First-principles data

A neutral Hf-site vacancy (V_Hf) in ScHfCuGa (F-43m, cubic) (32-atom simulation cell, with respect to the elemental phases) was studied in HSE06 (remark: doubtful: it includes the strain energy of another functional's geometry), where its formation energy equals 1.4 eV.

A neutral native O interstitial (O_i) in Ba2VPO7 (Cm, monoclinic) (33-atom simulation cell, with respect to the elemental phases) was studied in r2SCAN+rVV10, where its formation energy equals 0.4 eV.

Within r2SCAN, Au3AgZn4 (R-3m) is found to have a formation energy of -0.2 eV per atom.

A neutral Ba-site vacancy (V_Ba) (14-fold site) in Ba4BiTeO (P21/m, monoclinic) (supercell size: 28 atoms) was studied in PBEsol, where its density of states within about 0.4 eV of the Fermi level equals 0.508 states/eV per atom.

Ge4Si (101) (I41/amd, tetragonal) (11.8 Å film with H-terminated surfaces) was studied in r2SCAN, where its surface energy relative to the bulk and H2 molecules equals 0.298 J/m².

SrMg2PtGa (100) (I4mm, tetragonal) (4.4 Å slab) was studied in HISS+SOC, where its calculated band gap equals 0.0 eV.

Within WC, an atomically thin sheet of TiS3 is found to have a calculated gap between filled and empty levels of 0.195 eV.

Ni2Ga2Al (11-20) (P-3m1, trigonal) (6.0 Å slab) was studied in PBEsol, where its surface energy equals 1.6 J/m².

Within HSEsol, Ta3Ni2 (110) (I4/mmm, tetragonal) (8.9 Å slab) is found to have a density of states within about 0.2 eV of the Fermi level of 0.706 states/eV per atom.

Within HSE06, S substituting for Sb in a sheet of SbSeO (1 in 10) (remark: doubtful: the cell isn't fully relaxed) is found to have a calculated widest gap near the Fermi level of 1.713 eV, a calculated gap between filled and empty levels of 1.713 eV, a net spin moment of the cell of 1 μB and a largest spin moment on one atom of 0.351 μB.

Within HSE06, substitutional Se on the As site (Se_As) (site 3 of 3) in In2Al2As3Sb (Pmm2, orthorhombic) (1 of 12 replaced) is found to have a calculated widest gap near the Fermi level of 0.764 eV and a calculated gap between filled and empty levels of 0.000 eV.

Within optB86b-vdW, an atomically thin sheet of InRhBr6 (C2, monoclinic) (2-layer stack) is found to have an ionization energy of 6.6 eV.

The (010) surface of La2CoPtO6 (P21/c) (11.6 Å film) was studied in PBEsol, where its surface energy equals 1.0 J/m².

Within r2SCAN+rVV10, Cu2O (110) (Cmcm, orthorhombic) (13.1 Å slab) is found to have an electron affinity of 5.0 eV. Experiment gives Cu2O (cuprite, Pn-3m) an electron affinity of 3.1 eV (300 K, approximate value).

B substituting for C in K2NaAg3C6N6 (P-31m) (1 in 12) was studied in HSE06, where its lattice constant a equals 7.205 Å, its lattice constant c equals 8.521 Å, its mean distance from the doped site to its nearest neighbour equals 1.270 Å and its change in volume per atom equals -1.008 %.

Within r2SCAN, the (11-20) surface of AuInSb (P3m1) (12.2 Å film) is found to have a surface energy of 0.6 J/m².

A neutral Sc-site vacancy (V_Sc) (8-fold site) in Sc4PdAg3 (P4/mmm, tetragonal) (supercell size: 32 atoms) was studied in HSE12s, where its density of states within about 0.4 eV of the Fermi level equals 0.624 states/eV per atom.

Sc4NiCu3 (110) (P4/mmm, tetragonal) (6.7 Å slab) was studied in HISS, where its density of states within about 0.2 eV of the Fermi level equals 0.648 states/eV per atom.

Within HSE06, substitutional H on the O site (H_O) (site 3 of 3) in beta-Lu2Si2O7 (1 of 28 replaced) is found to have a substitution energy of 6.9 eV.

L12 TiAl3 (Pm-3m, cubic) was studied in r2SCAN-L, where its density of states within about 0.2 eV of the Fermi level equals 0.578 states/eV per atom and its mean Fermi velocity equals 5.163 10⁵ m/s.

Within r2SCAN+SOC, a neutral N-site vacancy (V_N) (site 2 of 3) in Hf2Zr3C2N3 (Cm, monoclinic) (supercell size: 30 atoms) is found to have a density of states within about 0.4 eV of the Fermi level of 0.262 states/eV per atom.

Within PBEsol, substitutional Ta on the U site (Ta_U) in KU2Se6 (Immm, orthorhombic) (25% Ta-doped) is found to have a density of states within about 0.4 eV of the Fermi level of 1.081 states/eV per atom, a spin polarisation near the Fermi level of 80.04 %, a net spin moment of the cell of 6.444 μB and a largest spin moment on one atom of 1.839 μB.

Cu3Ge (10-11) (P63/mmc, hexagonal) (12.2 Å slab) was studied in vdW-DF2, where its calculated band gap equals 0.0 eV.

A neutral Se-on-Pt antisite (Se_Pt) (site 3 of 5) in Pt5Se9Te (P3m1, trigonal) (60-atom simulation cell, with respect to the elemental phases) was studied in r2SCAN+D3(BJ), where its formation energy equals 2.0 eV.